{"formula": "the aqueous oxidation of the Si-Si bond of SiHF-Si on an edge of a ten-atom cage cut from silicon and capped with H, as on a (100) face (a cluster model of silicon) by H2O2 with HCl", "case": "3 further explicit waters, etchant at 1 mol/L, its parts already together, one-step oxidation", "xc": "r2SCAN-D4/SMD//B3LYP-D4", "remark": "this method missed its lab check", "Gibbs energy barrier at 25 °C (largest rise from the reactants or any minimum reached first) [kJ/mol]": 55.5, "log10 of the Eyring rate per bond in s⁻¹ (25 °C, 1 mol/L of preassociated etchant)": 3.1}
{"formula": "neutral Si–N hydrolysis of Si(NH2)3-NH2 (Si3N4 cluster model) in water", "case": "6 further explicit waters, in pure water, an alternative to the lowest path found, associative path", "xc": "r2SCAN-D4/SMD//B3LYP-D4", "remark": "this method missed its lab check; ωB97M-V's Si-N barriers are far below those from measured etch rates", "Gibbs energy barrier at 25 °C (largest rise from the reactants or any minimum reached first) [kJ/mol]": 60.3}
{"formula": "aqueous oxidation of the Si(OH)2-Si back bond at an edge site of an H-capped Si10 cluster modelling silicon (100), by H2O2 with NH3", "case": "3 further explicit waters, etchant at 1 mol/L, its parts already together, multistep oxidation", "xc": "PBE0-D3(BJ)/SMD//B3LYP-D4", "remark": "this method missed its lab check", "Gibbs energy barrier at 25 °C (largest rise from the reactants or any minimum reached first) [kJ/mol]": 45.7, "log10 of the Eyring rate per bond in s⁻¹ (25 °C, 1 mol/L of preassociated etchant)": 4.8}
{"formula": "cleavage of the Sn–O bond by H3PO4 in water for the Sn(OH)-OSnOH cluster model of SnO", "case": "3 further explicit waters, etchant at 1 mol/L, a path on which the metal first binds the new group", "xc": "ωB97M-V/SMD//B3LYP-D4", "remark": "this method missed its lab check; rough, as its top isn't a saddle; the metal has fewer neighbors than in many solids, so may react far more easily than its film; the metal may hold too few waters; ωB97M-V's barriers on metals are below measured ones; forms with a further bridge, which can be much lower, were left out", "Gibbs energy barrier at 25 °C (largest rise from the reactants or any minimum reached first) [kJ/mol]": 28.5, "log10 of the Eyring rate per bond in s⁻¹ (25 °C, 1 mol/L of etchant)": 7.8}
{"formula": "reaction of the F⁻ anion with Hf(OH)3–OHf(OH)3 (model compound for HfO2) that cleaves the Hf–O linkage in water", "case": "2 further explicit waters, etchant at 1 mol/L, an alternative to the lowest path found, a path on which the metal first binds the new group", "xc": "ωB97M-V/SMD//B3LYP-D4", "remark": "this method missed its lab check; the metal has fewer neighbors than in many solids, so may react far more easily than its film; the metal may hold too few waters; ωB97M-V's barriers on metals are below measured ones; forms with a further bridge, which can be much lower, were left out", "Gibbs energy barrier at 25 °C (largest rise from the reactants or any minimum reached first) [kJ/mol]": 56.3}
{"formula": "the aqueous cleavage of the Ga-O bond of Ga(OH)2(H2O)-OGa(OH)2(H2O) (a cluster model of Ga2O3) by H2SO4", "case": "3 further explicit waters, etchant at 1 mol/L, its parts already together, an alternative to the lowest path found, a path on which the metal first binds the new group", "xc": "r2SCAN-D4/SMD//B3LYP-D4", "remark": "this method missed its lab check; the metal has fewer neighbors than in many solids, so may react far more easily than its film; the metal may hold too few waters; ωB97M-V's barriers on metals are below measured ones; forms with a further bridge, which can be much lower, were left out", "Gibbs energy barrier at 25 °C (largest rise from the reactants or any minimum reached first) [kJ/mol]": 55.3}
{"formula": "the aqueous cleavage of the Si-C bond of Si(OH)2-CH2 in the ring Si(OH)2CH2(SiH2CH2) (a cluster model of SiC or SiCO) by F⁻", "case": "3 further explicit waters, etchant at 1 mol/L, associative path", "xc": "r2SCAN-D4/SMD//B3LYP-D4", "remark": "this method missed its lab check", "Gibbs energy barrier at 25 °C (largest rise from the reactants or any minimum reached first) [kJ/mol]": 63.2, "log10 of the Eyring rate per bond in s⁻¹ (25 °C, 1 mol/L of etchant)": 1.7}
{"formula": "the aqueous cleavage of the Si-O bond of Si(CH3)F2-OSiH3 (a cluster model of a low-k organosilicate) by water", "case": "3 further explicit waters, in pure water, associative path", "xc": "r2SCAN-D4/SMD//B3LYP-D4", "remark": "this method missed its lab check", "Gibbs energy barrier at 25 °C (largest rise from the reactants or any minimum reached first) [kJ/mol]": 60.4, "log10 of the Eyring rate per bond in s⁻¹ (25 °C, in pure water)": 2.2}
{"formula": "the aqueous cleavage of the Ta-O bond of TaO(OH)2-OTaO(OH)2 (a cluster model of Ta2O5) by HF", "case": "2 further explicit waters, etchant at 1 mol/L, an alternative to the lowest path found, a path on which the metal first binds the new group", "xc": "r2SCAN-D4/SMD//B3LYP-D4", "remark": "this method missed its lab check; the metal has fewer neighbors than in many solids, so may react far more easily than its film; the metal may hold too few waters; ωB97M-V's barriers on metals are below measured ones; forms with a further bridge, which can be much lower, were left out", "Gibbs energy barrier at 25 °C (largest rise from the reactants or any minimum reached first) [kJ/mol]": 63.0}
{"formula": "H3PO4 cleavage of the Si-O bond of Si(OH)3-OSi(CH3)3, a cluster model of a silylated oxide or low-k film, in water", "case": "3 further explicit waters, etchant at 1 mol/L, an alternative to the lowest path found, associative path", "xc": "ωB97M-V/C-PCM//B3LYP-D4", "remark": "this method missed its lab check", "Gibbs energy barrier at 25 °C (largest rise from the reactants or any minimum reached first) [kJ/mol]": 82.8}
{"formula": "the aqueous cleavage of the Si-N bond of SiF3-N(SiH3)2 (a cluster model of silicon nitride) by water (helped by acetic acid)", "case": "3 further explicit waters, etchant at 1 mol/L, associative path", "xc": "ωB97M-V/C-PCM//B3LYP-D4", "remark": "this method missed its lab check; ωB97M-V's Si-N barriers are far below those from measured etch rates", "Gibbs energy barrier at 25 °C (largest rise from the reactants or any minimum reached first) [kJ/mol]": 43.5, "log10 of the Eyring rate per bond in s⁻¹ (25 °C, 1 mol/L of etchant)": 5.2}
{"formula": "aqueous reaction Si(OH)3-OH + HF2⁻ (Si–O bond scission)", "case": "6 further explicit waters, etchant at 1 mol/L, associative path", "xc": "ωB97M-V/C-PCM//B3LYP-D4", "remark": "this method missed its lab check", "Gibbs energy barrier at 25 °C (largest rise from the reactants or any minimum reached first) [kJ/mol]": 54.1, "log10 of the Eyring rate per bond in s⁻¹ (25 °C, 1 mol/L of etchant)": 3.3}
{"formula": "aqueous reaction TiF3-NHTi(OH)3 + F⁻ (Ti–N cleavage, cluster model of an oxidized Ti nitride surface)", "case": "3 further explicit waters, etchant at 1 mol/L, a path on which the metal first binds the new group", "xc": "r2SCAN-D4/SMD//B3LYP-D4", "remark": "this method missed its lab check; the metal has fewer neighbors than in many solids, so may react far more easily than its film; the metal may hold too few waters; ωB97M-V's barriers on metals are below measured ones; forms with a further bridge, which can be much lower, were left out", "Gibbs energy barrier at 25 °C (largest rise from the reactants or any minimum reached first) [kJ/mol]": 23.8, "log10 of the Eyring rate per bond in s⁻¹ (25 °C, 1 mol/L of etchant)": 8.6}
{"formula": "the aqueous cleavage of the Ge-O bond of Ge(OH)3-OSiH3 (a cluster model of SiGe's oxide) by water", "case": "6 further explicit waters, in pure water, associative path", "xc": "ωB97M-V/SMD//B3LYP-D4", "remark": "this method missed its lab check", "Gibbs energy barrier at 25 °C (largest rise from the reactants or any minimum reached first) [kJ/mol]": 44.0, "log10 of the Eyring rate per bond in s⁻¹ (25 °C, in pure water)": 5.1}
{"formula": "combined attack of HF and H3O⁺ on a Si(GeH3)3-OH cluster representing SiGe with Si–O bond rupture in aqueous medium", "case": "3 further explicit waters, etchant at 1 mol/L, its parts already together, associative path", "xc": "ωB97M-V/C-PCM//B3LYP-D4", "remark": "this method missed its lab check; rough, as its top isn't a saddle", "Gibbs energy barrier at 25 °C (largest rise from the reactants or any minimum reached first) [kJ/mol]": 68.0, "log10 of the Eyring rate per bond in s⁻¹ (25 °C, 1 mol/L of preassociated etchant)": 0.9}
{"formula": "Si–Si bond breaking by HF attack on SiH(SiH3)2-SiH3 in water (cluster model for Si)", "case": "4 further explicit waters, etchant at 1 mol/L, an alternative to the lowest path found, direct path with no adduct", "xc": "LC-ωPBE-D3(BJ)/SMD//B3LYP-D4", "remark": "this method missed its lab check", "Gibbs energy barrier at 25 °C (largest rise from the reactants or any minimum reached first) [kJ/mol]": 138.2}